Computed values

Eu(OH)3 [Pmn2_1] was studied in r²SCAN+rVV10, where its magnetic moment equals 0.0 μB per atom. Within r²SCAN, CsPd3Tl3Pb2 [P-3m1] is found to have a magnetic moment of 0.0 μB per atom. LaSnSb4 [P2_1/m] was studied in r²SCAN, where its ρ equals 6.50 g/cm³, its formation energy with respect to competing phases equals 30 meV/atom, its cohesive energy Ec equals 3.39 eV atom⁻¹ and its total density of states (TDOS) at EF equals 0.40 per eV per atom. CrVO4-type VPO4 [Cmcm] was studied in PBE, where its magnetic moment equals 0.0 μB per atom. YMgCu4 [F-43m] was studied in r²SCAN, where its shear modulus equals 49 GPa and its modulus of elasticity in tension equals 127 GPa. Within r²SCAN, Pd3US4 [Pm-3n] is found to have a ρ of 7.62 g/cm³, a formation energy with respect to competing phases of -18 meV/atom, a cohesive energy Ec of 4.68 eV atom⁻¹ and a total density of states (TDOS) at EF of 0.26 per eV per atom. Ra2GdBiO6 [P6_3mc] was studied in r²SCAN (remark: the magnetic order is undecided), where its maximum local magnetic moment equals 6.81 μB, its μ0M equals 0.45 T and its lowest energy among non-FM spin configurations, referenced to FM equals 0.0 meV per magnetic atom. Within r²SCAN, Y2FePt3 [R-3m] is found to have a magnetic moment of 0.5 μB per atom.